{"formula": "CaYCuS3", "sg": "Cmcm", "xc": "HSE06", "calculated Eg (direct) [eV]": 2.49, "density [g/cm³]": 3.85, "energy above the lowest-energy combination of other phases [meV/atom]": -2}